TiFe intermetallic (Pm-3m) / r²SCAN / incompressibility 207 GPa
ZrMoMn intermetallic (Imma), (100) facet / r²SCAN / surface energy 2.37 J/m2
BaSrLuBiO6 (Pc) / r²SCAN+rVV10 / D_calc 7.87 g/cm^3 / formation energy with respect to competing phases 12 meV/atom / cohesion energy 5.58 eV per atom
indium gallium nitride (InGaN2) (Pmc2_1) / a fit to the RPA's screening (on r²SCAN's bands) / inverse screening length μ 1.37 Å⁻¹
magnesium mercury zinc sulfide (MgHgZn2S4) (I-42m) / r²SCAN, without spin-orbit coupling, over all directions / conduction-band effective mass 0.22 m₀
Ba3RuO7 (P4/mbm) / r²SCAN / V/N 15.6 A^3/atom
(11-2) Ca4SiN4 surface (P2_1/c) / r²SCAN / surface energy 1.06 J/m2
magnesium cadmium oxide (MgCd2O3) (Cmc2_1) / HSE / V/N 14.6 A^3/atom
AgSb7Te16F48 (P1) / HSE / calculated smallest valence-to-conduction band separation at the same k-point 1.01 eV
UBr3F (C2/m) / r²SCAN+D4 / barrier height for layer gliding 3.54 meV Å⁻² / interlayer sliding barrier (at the harder gap if there are two) 3.54 meV Å⁻²
Ti3MoGa2 (Cmmm), (010) surface / r²SCAN / H adsorption energy (r2SCAN) -0.621 eV
niobium carbide (Nb3C2) (Fddd) / r²SCAN / D_calc 7.66 g/cm^3 / formation energy with respect to competing phases 21 meV/atom / cohesion energy 7.54 eV per atom / N(E_F) 0.54 per eV per atom